Computed values

rhombohedral ZrTeHI in R3m by r2SCAN+D3(BJ) => enthalpy of formation -1.1 eV/atom
tetragonal Fe₅Si₂Ge in I4/mmm by GGA-PBEsol => enthalpy of formation -0.4 eV/atom